Calculated properties

AgCu3Al6 (P3m1), Pd substituting for Cu (site 1 of 3), 1 in 12 / MS-B86bl (remark: doubtful: it includes the strain energy of another functional's geometry) / substitution energy E_sub -1.89 eV
L21 GaRu2V / v2-sregTM / density of states within about 0.2 eV of the Fermi energy 0.160 states/eV per atom / Fermi-surface average of vF 3.991 10⁵ m/s
SrSc4Zn5 (P4/mmm), (110) surface, 9.6 Å film / DFT (r2SCAN) / vacuum work function 3.49 eV
FeSrB (No. 129), (100)-oriented surface, slab thickness = 5.5 Å / hybrid DFT (HSE06) / net spin moment 0.61 μB per atom
Y3AlN4 (Pm-3m) / RPA@r2SCAN (remark: doubtful: the cell and its end members may not have kept one structure) / formation energy referenced to the Fm-3m phases of YN and AlN 293.2 meV/atom
trigonal K3Ta2PbO9 (P-3m1), substitutional Rb on the K site (site 1 of 2), 1 in 6 / MACE-MPA-0 (machine-learned potential) / substitution energy E_sub 0.40 eV
Cu4PtTa (No. 216), Ni(Cu), 1 of 16 replaced / r2SCAN+rVV10 / density of states within about 0.4 eV of the Fermi energy 0.449 states/eV per atom
Ag5Pt2 (No. 12), (100)-oriented surface, slab thickness = 8.9 Å / DFT (r2SCAN) (remark: doubtful) / density of states within about 0.2 eV of the Fermi energy 0.271 states/eV per atom